DFT results

formula, symmetry, system, functional, remark, result
Ir2Si (iridium silicide), Pnma, "As_Si, 1 out of 8", OFR2, doubtful: it includes the strain energy of another functional's geometry, substitution energy 1.90 eV
MgGa2Te4 (magnesium gallium telluride), I-42m, -, DFT-HSE06, -, lattice constant a 5.984 Å; lattice constant c 12.65 Å; density 4.943 g/cm³; mean distance to the nearest neighbour 2.672 Å; shortest distance between two atoms 2.653 Å
KZrTe2 (potassium zirconium telluride), -, "(11-20) slab, film thickness ~8 Å, plane indexed on the ordered lattice, Rb replacing the outermost K atoms", DFT-r2SCAN, -, work function 3.09 eV
TiVO4 (titanium vanadium oxide), I-4m2, -, AM05, doubtful: it includes the strain energy of another functional's geometry, energy of mixing from TiO2 and VO2 in the I41/amd structure 21.97 meV/atom
HfNH, F-43m, "(110) face, thickness t = 5.2 Å", sX-LDA, -, ionization potential 5.29 eV
Rh4Co intermetallic, C2/m, -, SevenNet-l3i5 (machine-learned potential), -, energy of formation 0.04 eV per atom
RuZn2Si, -, "(10-10) film, about 10 Å thick (on the ordered crystal's own axes), with Fe for the outermost Ru", DFT-HSE06, -, calculated band gap 0.00 eV
CoNi2Ga3 intermetallic, P4/mmm, "Mn_Co, 1 out of 4", DFT-PBEsol, -, substitution energy 0.57 eV